First-principles data

r²SCAN+rVV10 gives SnPdRb₂Br₆ (space group Fm3̄m) a mean Bader basin volume (Rb) of 30.9 Å³, a mean Bader basin volume (Pd) of 16.9 Å³, a mean Bader basin volume (Sn) of 19.3 Å³ and a mean Bader basin volume (Br) of 36.8 Å³.